Calculated properties

Calculations on substitutional niobium on the indium site in ordered In0.25Al0.75As (space group P-43m) (alloy with ordered site occupancies) with r2SCAN with HSE06 band edges (remark: such peaks were too low in GaN) yield a PL peak position for radiative electron capture by the +1 charge state of 1.32 eV.
Calculations on interstitial Ta in Ga3AlP4 (space group P-43m) (an ordered alloy) with r2SCAN with HSE06 band edges (remark: a lower state may be missing; such peaks were too low in GaN) yield a PL peak position for radiative electron capture by the +2 charge state of 1.15 eV.
Calculations on interstitial cobalt in MgAl2O4 spinel with r2SCAN with HSE06 band edges (remark: a lower state may be missing; such peaks were too low in GaN) yield a vertical emission energy for radiative hole capture by the +1 state of 2.62 eV.
With r2SCAN with HSE06 band edges, we obtain for interstitial carbon in zircon-type ZrSiO4 (remark: a lower state may be missing; such peaks were too low in GaN) a PL peak position for radiative electron capture by the +2 charge state of 2.04 eV.
Calculations on substitutional rhenium on the aluminum site in CuAu-ordered Ga0.5Al0.5As (space group P-4m2) (alloy with ordered site occupancies) with r2SCAN with HSE06 band edges (remark: such peaks were too low in GaN) yield a PL peak position for radiative electron capture by the +1 charge state of 1.16 eV.
Calculations on substitutional rhodium on the aluminum site in ordered In0.25Al0.75P (space group P-43m) (alloy with ordered site occupancies) with r2SCAN with HSE06 band edges (remark: such peaks were too low in GaN) yield a PL peak position for radiative electron capture by the +1 charge state of 1.43 eV.
Calculations on interstitial Si in Al7BN8 (space group Cm) (an ordered alloy) with r2SCAN with HSE06 band edges (remark: a lower state may be missing; the guest may have taken a host atom's site; an unsure finite-size correction; such peaks were too low in GaN) yield a PL peak position for radiative electron capture by the +4 charge state of 1.62 eV.